Calculated properties

At the hybrid DFT (HSE06) level, a N atom occupying an O lattice site (NO) (6-fold site) in orthorhombic La2CoO4 (sublattice concentration 1/16) (remark: doubtful) shows a M_tot per cell of 9 μ_B.

According to PBEsol+SOC, an Al atom occupying a W lattice site (AlW) in SrWO4 [C2/c, #15] (sublattice concentration 1/4) has a M_tot per cell of 2.999 μ_B, a largest local magnetic moment (spin contribution) of 0.557 μ_B and a largest magnitude of the atomic orbital moment μ_L of 0.004 μ_B.